{"formula": "non-crystalline In-Zn oxide of metal composition In:Zn = 1:5", "case": "Zn atom (bonded to 3 O; to 4 O without the defect; 2.33 Å from the defect) at an O vacancy (charge 0; the missing O was bonded to 1 In and 3 Zn; nearest metals Zn at 1.6 Å, Zn at 2.1 Å, Zn at 2.3 Å, In at 2.6 Å and Zn at 3.3 Å)", "xc": "DFT (r2SCAN)", "remark": "not checked against measurements; a learned potential made the glass; with the core hole its sign may differ", "initial-state Zn 1s binding energy relative to the average for zinc in the defect-free film [eV]": 0.84, "initial-state Zn 1s core-level binding energy shift relative to the same atom in the defect-free structure [eV]": 0.66}
{"formula": "non-crystalline Ga-Zn oxide of metal composition Ga:Zn = 1:5", "case": "Zn atom (neighbours O at 1.91, 1.98, 2.01 and 2.10 Å; nearest metal Zn at 2.71 Å; 2.88 Å from the defect) at interstitial H (charge +1; as a hydroxyl; nearest metals Zn at 2.4 Å, Zn at 2.5 Å, Zn at 2.5 Å, Zn at 2.6 Å and Zn at 2.8 Å)", "xc": "DFT (r2SCAN)", "remark": "not checked against measurements; a learned potential made the glass; includes a lasting rearrangement of the glass; without the cell's charged background, about 0.2 eV higher per unit of positive charge; with the core hole its sign may differ", "initial-state Zn 1s binding energy relative to the average for zinc in the defect-free film [eV]": 0.30, "initial-state Zn 1s core-level binding energy shift relative to the same atom in the defect-free structure [eV]": 0.51}
{"formula": "amorphous In-Ga-Zn oxide (In:Ga:Zn = 2:1:1)", "case": "Zn atom (bonded to 4 O; 3.44 Å from the defect) at an O vacancy with one H 3.1 Å away (charge -1; as H on metal; the missing O was bonded to 1 Ga and 2 Zn; the metals nearest to the vacant site are Zn at 1.6 Å, Ga at 1.6 Å, Zn at 2.2 Å, Zn at 2.6 Å and In at 3.3 Å)", "xc": "DFT (r2SCAN)", "remark": "not checked against measurements; a learned potential made the glass; the structure isn't a minimum in HSE06; it may ionize in a larger cell; metals trap two of the electrons, and in HSE06 such forms are almost never as stable as charge +1; without the cell's charged background, about 0.2 eV higher per unit of positive charge; with the core hole its sign may differ", "initial-state Zn 1s binding energy relative to the average for zinc in the defect-free film [eV]": -0.33, "initial-state Zn 1s core-level binding energy shift relative to the same atom in the defect-free structure [eV]": 0.03}
{"formula": "amorphous InGaZnO_x (In/Ga/Zn molar ratio 1/3/2)", "case": "Zn atom (bonded to 4 O; 3.73 Å from the defect) at an O vacancy holding one H (charge -1; as H on metal; the missing O was bonded to 2 Ga and 1 Zn; nearest metals Ga at 1.5 Å, Ga at 1.7 Å, Zn at 2.3 Å, Ga at 3.2 Å and Ga at 3.3 Å)", "xc": "DFT (r2SCAN)", "remark": "not checked against measurements; a learned potential made the glass; metals trap two of the electrons, and in HSE06 such forms are almost never as stable as charge +1; without the cell's charged background, about 0.2 eV higher per unit of positive charge; with the core hole its sign may differ", "initial-state Zn 1s binding energy relative to the average for zinc in the defect-free film [eV]": -0.38, "initial-state Zn 1s core-level binding energy shift relative to the same atom in the defect-free structure [eV]": 0.06}
{"formula": "amorphous Ga-Zn oxide (Ga:Zn = 1:2)", "case": "Zn atom (bonded to 3 O and 1 H; to 4 O without the defect; 1.65 Å from the defect) at an O vacancy holding one H (charge -1; as H on metal; the missing O was bonded to 1 Ga and 3 Zn; nearest metals Ga at 1.7 Å, Zn at 1.9 Å, Zn at 2.1 Å, Zn at 2.3 Å and Ga at 3.5 Å)", "xc": "DFT (r2SCAN)", "remark": "not checked against measurements; a learned potential made the glass; metals trap two of the electrons, and in HSE06 such forms are almost never as stable as charge +1; without the cell's charged background, about 0.2 eV higher per unit of positive charge; with the core hole its sign may differ", "initial-state Zn 1s binding energy relative to the average for zinc in the defect-free film [eV]": 0.54, "initial-state Zn 1s core-level binding energy shift relative to the same atom in the defect-free structure [eV]": -0.17}
{"formula": "amorphous InGaZnO_x (In/Ga/Zn molar ratio 2/1/3)", "case": "Zn atom (neighbours O at 1.97, 1.97, 1.98 and 2.11 Å; nearest metal Ga at 2.95 Å), defect-free, quenched sample 3", "xc": "DFT (r2SCAN)", "remark": "not checked against measurements; a learned potential made the glass", "initial-state Zn 1s binding energy relative to the average for zinc in the defect-free film [eV]": -0.06}
{"formula": "non-crystalline In-Zn oxide of metal composition In:Zn = 1:3", "case": "Zn atom (bonded to 4 O; 2.94 Å from the defect) at an O vacancy (charge +2; the missing O was bonded to 4 Zn; nearest metals Zn at 1.9 Å, Zn at 2.1 Å, Zn at 2.4 Å, Zn at 2.9 Å and Zn at 2.9 Å)", "xc": "DFT (r2SCAN)", "remark": "not checked against measurements; a learned potential made the glass; without the cell's charged background, about 0.2 eV higher per unit of positive charge; with the core hole its sign may differ", "initial-state Zn 1s binding energy relative to the average for zinc in the defect-free film [eV]": 0.23, "initial-state Zn 1s core-level binding energy shift relative to the same atom in the defect-free structure [eV]": 0.09}
{"formula": "amorphous InGaZnO_x (In/Ga/Zn molar ratio 1/3/6)", "case": "Zn atom (bonded to 4 O; 3.89 Å from the defect) at interstitial H (charge -1; as H on metal; nearest metals Zn at 1.7 Å, Zn at 1.8 Å, Zn at 1.9 Å, Zn at 2.4 Å and Ga at 3.1 Å)", "xc": "DFT (r2SCAN)", "remark": "not checked against measurements; a learned potential made the glass; usually not the lowest form at this charge; includes a lasting rearrangement of the glass; without the cell's charged background, about 0.2 eV higher per unit of positive charge; with the core hole its sign may differ", "initial-state Zn 1s binding energy relative to the average for zinc in the defect-free film [eV]": 0.10, "initial-state Zn 1s core-level binding energy shift relative to the same atom in the defect-free structure [eV]": -0.03}
{"formula": "amorphous In-Ga-Zn oxide (In:Ga:Zn = 1:1:2)", "case": "Zn atom (bonded to 4 O; 2.96 Å from the defect) at interstitial H (charge +1; as a hydroxyl; nearest metals Zn at 2.4 Å, In at 2.6 Å, In at 2.7 Å, Zn at 2.9 Å and Zn at 3.0 Å)", "xc": "DFT (r2SCAN)", "remark": "not checked against measurements; a learned potential made the glass; without the cell's charged background, about 0.2 eV higher per unit of positive charge; with the core hole its sign may differ", "initial-state Zn 1s binding energy relative to the average for zinc in the defect-free film [eV]": 0.66, "initial-state Zn 1s core-level binding energy shift relative to the same atom in the defect-free structure [eV]": 0.20}
{"formula": "amorphous InGaZnO4 of low density (5.53 g/cm³)", "case": "Zn atom (bonded to 4 O; 3.98 Å from the defect) (the lower in shift of 2 such) at an O vacancy holding one H (charge -1; as H on metal; the missing O was bonded to 1 Ga and 2 Zn; nearest metals Zn at 1.2 Å, Zn at 1.8 Å, Ga at 1.9 Å, Zn at 3.3 Å and Ga at 3.8 Å)", "xc": "DFT (r2SCAN)", "remark": "not checked against measurements; a learned potential made the glass; it may ionize in a larger cell; metals trap two of the electrons, and in HSE06 such forms are almost never as stable as charge +1; without the cell's charged background, about 0.2 eV higher per unit of positive charge; with the core hole its sign may differ", "initial-state Zn 1s binding energy relative to the average for zinc in the defect-free film [eV]": -0.25, "initial-state Zn 1s core-level binding energy shift relative to the same atom in the defect-free structure [eV]": -0.24}
{"formula": "amorphous InGaZnO_x (In/Ga/Zn molar ratio 3/1/2)", "case": "Zn atom (bonded to 4 O; 3.60 Å from the defect) at an O vacancy (charge +2; the missing O was bonded to 1 In, 2 Ga and 1 Zn; nearest metals Zn at 2.2 Å, Ga at 2.3 Å, Ga at 2.4 Å, In at 2.5 Å and Zn at 3.4 Å)", "xc": "DFT (r2SCAN)", "remark": "not checked against measurements; a learned potential made the glass; without the cell's charged background, about 0.2 eV higher per unit of positive charge; with the core hole its sign may differ", "initial-state Zn 1s binding energy relative to the average for zinc in the defect-free film [eV]": -0.07, "initial-state Zn 1s core-level binding energy shift relative to the same atom in the defect-free structure [eV]": 0.06}
{"formula": "amorphous InGaZnO_x (In/Ga/Zn molar ratio 1/1/4)", "case": "Zn atom (bonded to 4 O; 2.48 Å from the defect) (the higher in shift of 2 such) at interstitial H (charge -1; as a hydroxyl; nearest metals Zn at 2.5 Å, Zn at 2.5 Å, Zn at 2.5 Å, Zn at 2.8 Å and Ga at 3.2 Å)", "xc": "DFT (r2SCAN)", "remark": "not checked against measurements; a learned potential made the glass; it may ionize in a larger cell; metals trap two of the electrons, and in HSE06 such forms are almost never as stable as charge +1; without the cell's charged background, about 0.2 eV higher per unit of positive charge; with the core hole its sign may differ", "initial-state Zn 1s binding energy relative to the average for zinc in the defect-free film [eV]": 0.57, "initial-state Zn 1s core-level binding energy shift relative to the same atom in the defect-free structure [eV]": 0.25}